Simulation summary

Compound	Case	Theory	Remark	Enthalpy relative to the separated reactants at 298 K [kJ/mol]
pre-reaction complex of the gas-phase addition WOF₄ + CH₃OH → W(CH₃O)(OH)F₄	in the singlet electronic state	PW6B95-D3(BJ)//ωB97X-D3(BJ)	not checked against measurements	-41.9
TiCl₃···SiCl₄ product complex formed by gas-phase abstraction from TiCl₄ by SiCl₃	multiplicity = 2	r2SCAN-D4//ωB97X-D3(BJ)	not checked against measurements	-55.9
product adduct in the gas-phase ligand-exchange reaction of MoO₂I₂ with Si₂H₆ to give MoH(O)₂I and SiH₃SiH₂I	in the singlet electronic state	PW6B95-D3(BJ)//ωB97X-D3(BJ)	not checked against measurements	38.6
prereaction complex for the insertion GaF₃(g) + SiCl₂(g) → Ga(SiCl₂F)F₂(g)	in the singlet electronic state	ωB97M-V//ωB97X-D3(BJ)	not checked against measurements	-137.5
the product complex of the gas-phase abstraction NbF5 + SiH3 → NbF4 + SiH3F	doublet	PBE0-D3(BJ)//ωB97X-D3(BJ)	not checked against measurements	-131.4
product complex of the gas-phase protolysis MoCp(CO)2(NO) + CH3OH → Mo(CH3O)(CO)2(NO) + CpH	in the singlet electronic state	ωB97M-V//ωB97X-D3(BJ)	not checked against measurements	80.4
the product complex of the gas-phase ligand exchange RhCl3 + AlH(CH3)2 → RhHCl2 + Al(CH3)2Cl	singlet	ωB97M-V//ωB97X-D3(BJ)	not checked against measurements; a ground state's spin is unsure	-413.5
the reactant complex of the gas-phase protolysis Al(CH3)2Cl + HCl → Al(CH3)Cl2 + CH4	singlet	ωB97M-V//ωB97X-D3(BJ)	not checked against measurements	-27.8
the reactant complex of the gas-phase abstraction Pt(CH3)2(cod) + OH → Pt(cyclo[CH2CH2CHCHCH2CHCHCH])(CH3)2 + H2O	doublet; cod: 1,5-cyclooctadiene	PBE0-D3(BJ)//ωB97X-D3(BJ)	not checked against measurements	-77.1
gas-phase ligand-exchange intermediate (reactants TaBr₅ + Al(CH₃)₃, products Ta(CH₃)Br₄ + Al(CH₃)₂Br)	total spin 0, having both the existing and the new bonds	r2SCAN-D4//ωB97X-D3(BJ)	not checked against measurements	-66.6
reactant complex of the gas-phase abstraction Ir(acac)(CO)2 + OH → Ir(CH3C(O)CHC(CH2)O)(CO)2 + H2O	doublet; acac: acetylacetonate	r2SCAN-D4//ωB97X-D3(BJ)	not checked against measurements	-118.5
encounter complex in the gas-phase protolytic reaction of AlH(CH₃)₂ with HCOOH yielding Al(HCOO)(CH₃)₂ and H₂	in the singlet electronic state	r2SCAN-D4//ωB97X-D3(BJ)	not checked against measurements	-117.4